{"formula": "vitreous Hf2Si2O5N2", "case": "reaction Hf-O + H2 → Hf-H + H-O of one molecule with one Hf-O bond, at one 2.11 Å bond taken as typical, where the attacked hafnium bonds to 4 O and 2 N and the departing oxygen to 1 Si and 2 Hf, making angles of 97° and 100° with the bond", "xc": "transition-state theory on r²SCAN+rVV10", "remark": "not checked against measurements; a learned potential made the glass; other bonds change too; may be several orders of magnitude too high; the search is unsure in glasses with a metal; no tunnelling or back reaction", "log10 of the reaction rate per bond in s⁻¹ at 25 °C, in equilibrium with the gas at 1 bar": -38.6}
{"formula": "vitreous Y2Si2O7", "case": "reaction Si-O + NH3 → Si-NH2 + H-O of one molecule with one Si-O bond, local geometry of one site picked for a low-energy final state: 1.65 Å bond from the attacked Si (4 O ligands) to the leaving O (bound to 1 Si and 2 Y, angles to the bond 92° and 122°)", "xc": "transition-state theory on r²SCAN+rVV10", "remark": "not checked against measurements; a learned potential made the glass; other bonds change too; may be several orders of magnitude too high; the search is unsure in glasses with a metal; rough, as the saddle's unstable mode wasn't resolved; no tunnelling or back reaction", "log10 of the reaction rate per bond in s⁻¹ at 25 °C, in equilibrium with the gas at 1 bar": -32.3}